formula  symmetry  system  theory  quadrupole coupling eQVzz/h of ⁶⁹Ga [MHz]  net spin on the atom (in its Voronoi cell) [electrons]
wurtzite GaN  P63mc  Mn on Ga's site next to a vacancy of N, charge +1, spin 2, about Cs symmetry, nucleus: Ga with 4 N at 1.94 to 1.98 Å, 3.25 Å from the atom with the most spin  r2SCAN on HSE06 geometries  10.2  0.010
α-Al₂O₃  -  Ga–Ga complex (Ga_Al–Ga_Al), charge +1, spin 1/2, about C1 symmetry, nucleus: Ga with 5 O at 1.84 to 2.04 Å, part of the defect, 2.39 Å from the atom with the most spin  DD-PBE0 on HSE06 geometries  24.2  0.000
beta-Ga₂O₃  C2/m  N–Li complex (N_O–Li_Ga), charge 0, spin 1/2, on the O site with 3 Ga at a mean 1.91 Å and the Ga site with 6 O at a mean 2.00 Å, about C1 symmetry, nucleus: Ga with 3 O at 1.80 to 1.85 Å and 1 N at 1.94 Å, 1.94 Å from the atom with the most spin  PBEsol on HSE06 geometries  -21.9  0.002
InGaZnO₄  P2/m  Li–Li complex (Li_Zn–Li_Zn), Ga and Zn ordered in rows, charge -1, spin 1/2, about Cs symmetry, nucleus: Ga with 4 O at 1.84 to 1.86 Å, 2.64 Å from the atom with the most spin  r2SCAN on HSE06 geometries  -11.4  -0.004